[LAK on r2SCAN geometries] amorphous oxide with a metal composition of In:Ga:Zn = 3:1:2, Zn atom (bonded to 4 O at 1.96 to 2.07 Å), defect-free, quenched sample 3 (remark: such values missed their lab check; a learned potential made the glass): ⁶⁷Zn quadrupolar coupling constant C_Q = 19.6 MHz
[rev-vdW-DF2] reaction AlH2(N(CH3)2)* → AlH(N(CH3)2)* + H* on Al-terminated θ-CuAl2(001): transition-state Al–H bond length for the bond being broken = 2.69 Å, ν‡ (magnitude of the imaginary frequency, fixed slab) = 584 cm-1, net QTAIM charge on the adsorbate in the transition state = -1.33 e, ZPE correction to the forward barrier = -0.06 eV
[r2SCAN ΔSCF on r2SCAN+rVV10 geometries] hydroxylated (-111) face of monoclinic-phase HfO2 bearing 2.3 terminal and 2.3 bridging OH groups per square nanometer, surface O atom (bonded to 3 Hf, and to W of the adsorbate; 1.1 Å below the adsorbate-free surface's top heavy atom) beside intact adsorbed WF6, coverage 0.76 per nm² (remark: its lab check passed, but had no case like this): EB(O 1s) (adsorbate-free surface E_vac = 0, calibrated to one experimental line) = 536.04 eV, O 1s BE shift from the substrate signal = 0.84 eV, initial-state O 1s chemical shift referenced to the substrate signal = 0.72 eV, O 1s XPS shift due to final-state effects, measured from the substrate's own peak = 0.12 eV
[DD-RSH-CAM] diamond-cubic Ge in Fd-3m, cubic, arsenic on a lattice site (remark: this method missed its lab check): maximum stable charge state = 1 e, minimum stable charge state = 0.00 e
[transition-state theory with Eckart tunneling on ωB97M-V//ωB97X-D3(BJ)] gas-phase reaction Si(CH3)3(N(CH3)2) + cyclo[CH2SiH2CH2SiH2] → Si(CH3)3(CH2SiH2CH2SiH2N(CH3)2), second reactant: a molecular model of a carbosilane ring of two Si; surface modeled: a low-k organosilicate (remark: not checked against measurements): log10 of the high-pressure-limit rate constant (cm³ molecule⁻¹ s⁻¹) at 100 °C = -36.1, log10 of the high-pressure-limit rate constant (cm³ molecule⁻¹ s⁻¹) at 200 °C = -32.0, log10 of the high-pressure-limit rate constant (cm³ molecule⁻¹ s⁻¹) at 300 °C = -29.4, log10 of the high-pressure-limit rate constant (cm³ molecule⁻¹ s⁻¹) at 400 °C = -27.4
[RPA+rSE@PBEsol//r2SCAN+rVV10] RuO4 on α-cristobalite SiO2(101) with 4.9 Si-CH3/nm², coverage 0.61 per nm², intact (remark: not checked against measurements; at best metastable, as a reacted form is lower in r2SCAN+rVV10): E_slab+ads − E_slab − E_ads,free = -0.33 eV
[ωB97X-D3(BJ)] gaseous GeCl3(OiPr)⁻, doublet, anion of: trichloro(isopropoxy)germane: net Hirshfeld charge on the Ge atom = 0.30 e, minimum Hirshfeld charge on a single Cl atom = -0.35 e, most positive Hirshfeld charge on a single Cl atom = -0.27 e, Hirshfeld (stockholder) charge of the isopropoxy moiety = -0.33 e, spin population (Hirshfeld) of the germanium atom = 0.43, lowest Hirshfeld spin population on a single Cl atom = 0.09
[r2SCAN+rVV10] AlMe3 adsorbed on fluorinated anatase TiO2(001), with 4.7 terminal F per nm², coverage 0.78 per nm², intact (remark: not checked against measurements; the real surface's reconstruction is left out; counts from the monomer, though the vapour can be largely dimers; at best metastable, as a reacted form is lower in r2SCAN+rVV10): E_slab+ads − E_slab − E_ads,free = -1.48 eV